Simulation summary

Compound, Space group, System, Functional, Remark, Surface energy [J/m²]
CdGeO3 (cadmium metagermanate), #15, "(001) face, d_slab = 10.5 Å", r2SCAN+D3(BJ), doubtful: it includes the strain energy of another functional's geometry, 1.09
TiRh2Al(100) surface, #139, d_slab = 8.2 Å, GGA-PBEsol, -, 2.41